Calculated properties

With r2SCAN+rVV10//rev-vdW-DF2, we obtain for the reaction chd* → cyclo[CH2CHCHCHCHCH]* + H* on Ru(0001) precovered with 1.3 dmpd per nm² (1.59 nm² cell, chd: 1,3-cyclohexadiene, dmpd: 2,4-dimethylpentadienyl) (remark: the same calculation in rev-vdW-DF2 missed its lab check on clean surfaces' barriers; the clean surface's cell may differ in width) an E_TS(covered) − E_TS(clean), both relative to the gas phase of 0.58 eV.